r²SCAN-D4/SMD//B3LYP-D4 run on the aqueous cleavage of the Si-N bond of Si(NH2)2F-N(SiH3)2 (a cluster model of silicon nitride) by water, 3 further explicit waters, in pure water, associative path (remark: this method missed its lab check) finished: Gibbs energy of the fourth transition state relative to the separated reactants (Si-O forms and H transfer, 25 °C) = 22.6 kJ/mol, Gibbs energy of the fourth intermediate relative to the separated reactants (adduct, 25 °C) = -50.8 kJ/mol, Gibbs energy of the fifth intermediate relative to the separated reactants (adduct, 25 °C) = 8.2 kJ/mol, Gibbs energy of the sixth transition state relative to the separated reactants (H transfer, 25 °C) = 12.4 kJ/mol, Gibbs energy of the sixth intermediate relative to the separated reactants (adduct, 25 °C) = 13.1 kJ/mol, Gibbs energy of the product complex relative to the separated reactants (25 °C) = -54.7 kJ/mol
ωB97M-V/SMD//B3LYP-D4 run on Si-O bond-breaking reaction of the SiON model cluster Si(NHSiH₃)(OSiH₃)(OH)-OSiH₃ by acid hydrolysis with H₃O⁺ as the aqueous etchant, 3 further explicit waters, etchant at 1 mol/L, associative path (remark: this method missed its lab check) finished: Gibbs energy of the fourth transition state relative to the separated reactants (Si-O breaks, 25 °C) = 55.3 kJ/mol, Gibbs energy of the product complex relative to the separated reactants (25 °C) = 44.7 kJ/mol
r²SCAN-D4/SMD//B3LYP-D4 run on F⁻-induced Si–N bond scission in Si(OH)₃-NH₂ (a cluster representing silicon nitride) in water, 1 further explicit water, etchant at 1 mol/L, associative path (remark: this method missed its lab check; with so few waters the separated reactants lie too high, so the etchant seems too reactive) finished: Gibbs energy of the fourth transition state relative to the separated reactants (Si-N breaks, 25 °C) = -6.7 kJ/mol, Gibbs energy of the product complex relative to the separated reactants (25 °C) = -53.3 kJ/mol
ωB97M-V/C-PCM//B3LYP-D4 run on reaction of SiH(NH₂)₂-NHSiH₃ (H-rich nitride or polysilazane model cluster) with liquid water to break the Si–N bond, 3 further explicit waters, in pure water, associative path (remark: this method missed its lab check) finished: Gibbs energy of the fourth transition state relative to the separated reactants (Si-N breaks, 25 °C) = 25.7 kJ/mol, Gibbs energy of the product complex relative to the separated reactants (25 °C) = -30.1 kJ/mol
LC-ωPBE-D3(BJ)/SMD//B3LYP-D4 run on aqueous cleavage of the Si-N bond of SiF3-NHSiH3 (a cluster model of silicon nitride) by water (helped by NH4⁺), 3 further explicit waters, etchant at 1 mol/L, associative path (remark: this method missed its lab check; no saddle was found, so a constrained structure stands in for it) finished: Gibbs energy of the fourth transition state relative to the separated reactants (Si-N breaks, 25 °C) = 5.3 kJ/mol
LC-ωPBE-D3(BJ)/SMD//B3LYP-D4 run on the aqueous cleavage of the B-N bond of B(OH)2-NHSiH3 (a cluster model of SiBN) by F⁻, 3 further explicit waters, etchant at 1 mol/L, associative path (remark: this method missed its lab check) finished: Gibbs energy of the fourth transition state relative to the separated reactants (B-N breaks, 25 °C) = 73.8 kJ/mol, Gibbs energy of the product complex relative to the separated reactants (25 °C) = 17.8 kJ/mol
r²SCAN-D4/SMD//B3LYP-D4 run on Si-N cleavage reaction in silicon nitride wet etching by aqueous OH⁻ (model cluster Si(NH₂)F₂-N(SiH₃)₂), 3 further explicit waters, etchant at 1 mol/L, associative path (remark: this method missed its lab check; in ωB97M-V/SMD it lies below a neighboring minimum, so is no barrier from that side) finished: Gibbs energy of the fourth transition state relative to the separated reactants (H transfer, 25 °C) = -13.3 kJ/mol
ωB97M-V/C-PCM//B3LYP-D4 run on Si–N bond-breaking reaction of SiF₃-N(SiH₃)₂ (a cluster representing silicon nitride) with HF and acetic acid in water, 3 further explicit waters, etchant at 1 mol/L, its parts already together, associative path (remark: this method missed its lab check; in ωB97M-V/SMD it lies below a neighboring minimum, so is no barrier from that side) finished: Gibbs energy of the fourth transition state relative to the separated reactants (H transfer, 25 °C) = -16.5 kJ/mol
ωB97M-V/SMD//B3LYP-D4 run on gallium silicate model compound Si(OH)₃-OGa(OH)₂(H₂O) undergoing Si–O cleavage by HF combined with H₃O⁺ in aqueous medium, 3 further explicit waters, etchant at 1 mol/L, its parts already together, associative path (remark: this method missed its lab check; in ωB97M-V/SMD it lies below a neighboring minimum, so is no barrier from that side; includes the metal's uptake of water; the metal may hold too few waters; forms with a further bridge, which can be much lower, were left out) finished: Gibbs energy of the fourth transition state relative to the separated reactants (H transfer, 25 °C) = -1.9 kJ/mol
ωB97M-V/SMD//B3LYP-D4 run on the aqueous cleavage of the Si-O bond of SiF3-OSiH3 (a cluster model of SiO2) by HF, 3 further explicit waters, etchant at 1 mol/L, associative path (remark: this method missed its lab check) finished: Gibbs energy of the fourth transition state relative to the separated reactants (Si-O breaks and H transfer, 25 °C) = 26.1 kJ/mol, Gibbs energy of the product complex relative to the separated reactants (25 °C) = -3.8 kJ/mol
ωB97M-V/C-PCM//B3LYP-D4 run on F⁻-induced Si–N bond scission in Si(NH₂)₂F-NHSiH₃ (a cluster representing silicon nitride) in water, 4 further explicit waters, etchant at 1 mol/L, associative path (remark: this method missed its lab check; in ωB97M-V/SMD it lies below a neighboring minimum, so is no barrier from that side) finished: Gibbs energy of the fourth transition state relative to the separated reactants (H transfer, 25 °C) = 43.5 kJ/mol
PBE0-D3(BJ)/SMD//B3LYP-D4 run on the aqueous cleavage of the Hf-O bond of Hf(OH)3-OTi(OH)3 (a cluster model of doped or mixed HfO2) by HF2⁻, 3 further explicit waters, etchant at 1 mol/L, a path on which the metal first binds the new group (remark: this method missed its lab check; includes the metal's uptake of water; the metal may hold too few waters; forms with a further bridge, which can be much lower, were left out) finished: Gibbs energy of the fourth transition state relative to the separated reactants (Hf-O breaks, 25 °C) = -44.1 kJ/mol, Gibbs energy of the product complex relative to the separated reactants (25 °C) = -74.8 kJ/mol